According to PBEsol, PbSi$_7$C$_8$ (Pm, no. 6) has a bulk modulus of 202 GPa.

At the LDA level, Mo$_3$TaCN (Cm, no. 8) (remark: doubtful: it includes the strain energy of another functional's geometry) shows a formation energy of -0.41 eV/atom.

According to PBEsol, InPdLi$_2$ (F$\bar{4}$3m, no. 216) has a volume of 15.7 Å³/atom.

According to r2SCAN, CdHg2STe2 (P3m1) has a volume of 32.2 Å³/atom.

According to PBEsol, Mn$_2$Y$_2$O$_7$ (Fd$\bar{3}$m, no. 227) (+2% (110) biaxial strain, out-of-plane dimension fixed) has a mean distance to the nearest neighbour of 1.987 Å, a shortest distance from Mn to its first shell of neighbours of 1.911 Å and a longest distance from Mn to its first shell of neighbours of 1.941 Å.

According to GFN1-xTB (tight binding), Bi$_3$SbTe$_6$ (R3m, no. 160) has a volume of 30.2 Å³/atom.

According to LDA, HfSTe (P$\bar{6}$m2, no. 187) has a density of states within about 0.2 eV of the Fermi level of 0.537 states/eV per atom.

At the PBEsol level, ordered CsCl$_{0.5}$Br$_{0.5}$ (Fm$\bar{3}$m, no. 225) shows a static dielectric constant of 8.6.

At the HSE06@PBE level, Ge$_2$As$_2$Te$_5$ (P$\bar{3}$m1, no. 164) (ε$_{biax}$ = +2% in the (0001) plane) (remark: doubtful: the step to a band edge, which was taken from another method's bands, may not hold here) shows a calculated band gap of 0.39 eV.

According to PBE0@PBE, ordered Hf$_{0.5}$Zr$_{0.5}$S$_2$ (P$\bar{3}$m1, no. 164) (under 2 GPa) has a calculated smallest direct gap of 3.050 eV.

At the PBEsol level, CoNiSi4 (R-3m) (+3% biaxial strain in the (0001) plane) (remark: doubtful) shows a mean in-plane stress, positive in tension of 9.829 GPa.

At the PBE0@PBE level, an atomically thin sheet of ordered W$_{0.5}$Mo$_{0.5}$S$_2$ shows an electron affinity of 3.34 eV.

At the rev-vdW-DF2 level, ordered HfS$_{0.5}$SeTe$_{0.5}$ (P3m1, no. 156) (under 1.5 GPa) shows a volume of 24.4 Å³/atom.

At the LDA level, MnRhIn2 (Fm-3m) (at 3 GPa) shows a density of states within about 0.2 eV of the Fermi level of 1.021 states/eV per atom, a mean Fermi velocity of 2.968 10⁵ m/s, a spin polarisation near the Fermi level of -51.14 % and a largest spin moment on one atom of 3.251 μB.

According to PBEsol, Zn$_2$Mg$_5$S$_7$ (Immm, no. 71) has a formation energy of -1.21 eV/atom.

At the AM05 level, TiMg$_2$SiO$_6$ (Cm, no. 8) shows a mean electron effective mass of 1.68 m_e.